Simulation summary

* NpB2 in P6/mmm, neutral B vacancy, 24-atom cell, B-rich: GGA-PBEsol E$_f$ 3.25 eV
* Ba$_2$Fe$_2$OSe$_2$F$_2$ in I4/mmm, neutral $\mathrm{V_{F}}$ center, 36-atom cell, from the pure elements: GGA-PBEsol E$_f$ 4.97 eV
* NbW$_2$Al intermetallic in Immm: PBEsol+DMFT largest paramagnetic-state d-shell local moment at long times 0.062 Bohr magnetons, maximum short-time (τ = 0) d-shell moment 1.618 Bohr magnetons, quasiparticle mass renormalization 1.005
* TaWN (tantalum tungsten nitride) in P4/nmm, (100) surface plane, 7.7 Å film: r2SCAN meta-GGA surface energy 3.68 J/m²